Computed values

r²SCAN gives the orthorhombic ScGa<sub>2</sub> (011) surface (space group Imma, no. 74) a work function φ of 4.50 eV.
r²SCAN gives rhombohedral HfTaCN (space group R-3m, no. 166) a formation energy per atom of -1.20 eV atom⁻¹.
r²SCAN, Reuss's bound at 300 K gives hexagonal AlNbO<sub>3</sub> (space group P-6m2, no. 187) a bulk modulus (Reuss bound) at 300 K calculated with r²SCAN of 240.7 GPa.
r²SCAN+rVV10 predicts that hexagonal PaOs<sub>3</sub>B (space group P6<sub>3</sub>/mmc, no. 194) has a calculated band-gap energy of 0.00 eV.
an optimally tuned hybrid (PBE-based) predicts that 3R-WSe<sub>2</sub> has a tuned short-range exact-exchange admixture of 3.1 % and a Wannier spread Ω of the orbital used for tuning of 4.38 Å².
r²SCAN predicts that Ti3MoC4 (space group Cmmm) has a calculated band-gap energy of 0.00 eV.
r²SCAN, harmonic gives hexagonal AlRhO<sub>3</sub> (space group P6<sub>3</sub>/mmc, no. 194) a r2SCAN-calculated lowest optical vibrational frequency at Γ (minus sign for imaginary modes) of 98 cm⁻¹, a max. phonon frequency at q = 0 (r2SCAN, without NAC) of 741 cm⁻¹, a min. cell-doubling phonon freq. (r2SCAN, imaginary as negative) of 65 cm⁻¹, a wavenumber of the largest imaginary mode at the r²SCAN level (written as negative, 0 if absent) of 0 cm⁻¹, a maximum phonon frequency (r2SCAN) of 792 cm⁻¹ and a mean vibrational frequency from the r²SCAN functional of 469 cm⁻¹.
r²SCAN+rVV10 predicts that tetragonal CdGa<sub>2</sub>SnP<sub>4</sub> (space group I-4, no. 82) (temperature: 300) has a lattice thermal conductivity along [001] at 300 K obtained by solving the BTE with r2SCAN force constants of 24.02 W m⁻¹ K⁻¹.
Boltzmann equation in r²SCAN+U predicts that monoclinic LuMoO<sub>4</sub> (space group C2/c, no. 15) (temperature: 300) has a mode-averaged phonon linewidth normalized by frequency at 300 K in r2SCAN with a Hubbard U correction of 2.0 % and a wave-like tunneling fraction of the lattice thermal conductivity at 300 K from the Boltzmann transport equation with r2SCAN+U of 5.48 %.
HSE gives hexagonal NaPbP (space group P6<sub>3</sub>mc, no. 186) a calculated band-gap energy of 0.66 eV.
r²SCAN with spin-orbit coupling gives antiperovskite Sr<sub>3</sub>GeO (space group Pnma, no. 62) a r2SCAN k-linear spin-splitting coefficient at the CBM of 0.00 eV Å, a Rashba-like share of the spin pattern at the bottom of the conduction band (r2SCAN meta-GGA) of 0.00 % and a valence-band-edge valley splitting calculated with r²SCAN of 0.000 meV.
r²SCAN gives PbBe15O16 (space group P3) a formation energy per atom of -2.78 eV atom⁻¹.
optB86b-vdW gives rhombohedral PrN (space group R3m, no. 160) a formation energy per atom of -1.48 eV atom⁻¹. Measurements on PrN (rock salt, Fm-3m) find a formation enthalpy of -327 kJ/mol, or -1.69 eV/atom.
DD-RSH-CAM with spin-orbit coupling predicts that monoclinic BaSrPH (space group P2<sub>1</sub>/c, no. 14) has a calculated band-gap energy of 2.23 eV.
HSE gives trigonal SiP (space group P-3c1, no. 165) (carriers: electrons) an effective mass m* of electrons along the axis of smallest mass from the HSE06 hybrid functional of 0.25 m_e, a HSE06 conduction-band effective mass in the heavy-mass direction of 45.73 m_e, an assured m*<sub>DOS</sub>,e (HSE06) of 3.61 m_e, a N<sub>v</sub>*K* (electrons, HSE06) of 30.5, an assured HSE06 conduction-band complexity factor of 30.5 and a HSE06 minimum direct CB1–CB2 splitting near the CBM of 0.00 eV.
G0W0@r²SCAN (with r²SCAN's spin-orbit coupling added) gives rhombohedral YSc(BO<sub>3</sub>)<sub>2</sub> (space group R-3, no. 148) a calculated spin-orbit-corrected G0W0 minimum direct gap of 8.03 eV and a calculated G₀W₀+SOC gap difference E<sub>g</sub>(direct) − E<sub>g</sub>(fundamental) of 0.00 eV.
HSEsol predicts that NaBi3S5 (space group P-1) has a formation energy per atom of -0.55 eV atom⁻¹.
GGA-PBEsol gives Cu3Ge15O26 (space group Pm) a density of 6.22 g/cc, an energy above the lowest-energy combination of other phases of 40 meV per atom and a DOS at E<sub>F</sub> of 0.05 per eV per atom.
r²SCAN gives orthorhombic Ba<sub>2</sub>GaPSe<sub>2</sub> (space group Pnma, no. 62) a bulk modulus B of 41 GPa.
r²SCAN+rVV10 predicts that orthorhombic Ba<sub>2</sub>Ag<sub>7</sub> (space group Cmcm, no. 63) has a V/N of 23.0 Å³/atom.
r²SCAN gives orthorhombic CaTm<sub>5</sub>MgS<sub>8</sub> (space group Cmc2<sub>1</sub>, no. 36) an optical transmission window width above the lowest-energy plasmon of 1.38 eV, a width of the photon-energy range with indefinite permittivity of 1.04 eV, a chroma C* of 21, a CIE 1976 lightness (L*) of 48, an a* (CIE 1976 L*a*b*) of 17 and a colour coordinate b* of 13.
the bands' velocities (r²SCAN, with PBEsol's spin-orbit correction) predicts that rhombohedral Ni<sub>2</sub>PdSn<sub>4</sub> (space group R-3m, no. 166) (spin-orbit: if heavy) has a Drude plasma energy at the r2SCAN level, with any correction for the spin-orbit interaction of 6.16 eV.
r²SCAN+D4 gives the (01-15) surface of ScSbTe3 (space group R-3) a γ<sub>surf</sub> of 0.36 J/m².
HSE predicts that monoclinic TlSc<sub>3</sub>Te<sub>5</sub> (space group C2/m, no. 12) has a calculated direct gap E<sub>g</sub>^dir of 1.23 eV, a calculated band gap with SOC of 0.83 eV, a density of 5.49 g/cc and an energy above the lowest-energy combination of other phases of 2 meV per atom.